| Compound | Space group | Case | Theory | Remark | Result | measured |
|---|---|---|---|---|---|---|
| Co | Fm-3m | neutral Co vacancy, 27-atom cell, from the pure elements | EAM (force field) | - | defect formation energy 1.63 eV | Co (fcc, Fm-3m): vacancy formation energy = 1.25 eV (polycrystal, 833 to 1333 K, inferred from quenched-in internal friction, attribution to single vacancies uncertain, quenching) |
| WRuP2 | Pmn21 | Zr substituting for W, 12.5% Zr | PBE | - | density of states within about 0.4 eV of the Fermi energy 0.623 states/eV per atom | - |
| Ni₂Al₅ | C2/m, monoclinic | (100) surface plane, 8.9 Å film | PBEsol | - | E_surf 1.21 J/m^2 | - |
| ordered CsCd₀.₅Hg₀.₅Br₃ | Fm-3m, cubic | - | PET-OMat-S (machine-learned potential) | doubtful: the cell and its end members may not have kept one structure | E_mix (ref. CsCdBr₃ and CsHgBr₃, both Pm-3m) 5.054 meV atom⁻¹ | - |